First-principles data

compound; symmetry; system; method; remark; highest zone-center phonon frequency [cm-1]
Pd₂AuIn₄; C2/m; +3% shear, axes [010] and [001]; DFT-r2SCAN; "doubtful: the k-mesh, or the interpolation on it, may be too coarse; without LO-TO splitting"; 167